Calculated properties

[CCSD(T)//ωB97X-D3(BJ)] gas-phase reaction HCl + Si(NH2)(OSiH3)3 → NH3 + SiCl(OSiH3)3, second reactant: a molecular model of an amino group on oxide; surface modeled: silicon oxynitride (remark: not checked against measurements): activation enthalpy at 298 K (from separated reactants, singlet path) = 11.2 kJ/mol
[PBE0-D3(BJ)//ωB97X-D3(BJ)] gas-phase silyl group transfer between Rh(CH2CHCH2)3 and Si2H6 producing Rh(CH2CHCH2)2(SiH3) and SiH3CH2CHCH2 (remark: not checked against measurements): activation enthalpy at 298 K (from separated reactants, singlet path) = 37.5 kJ/mol
[ωB97M(2)//PBE0-D3(BJ)] gas-phase reaction ZnCl(NEt2) → ZnHCl + EtN=CHMe (remark: not checked against measurements): activation enthalpy at 298 K (one step) = 178.9 kJ/mol
[ωB97M(2)//PBE0-D3(BJ)] gas-phase reaction MoO2(iPr-amd)2 + H2 → MoO2H(iPr-amd) + HiPr-amd, iPr-amd: N,N'-diisopropylacetamidinato (remark: not checked against measurements): activation enthalpy at 298 K (one step, from separated reactants) = 140.7 kJ/mol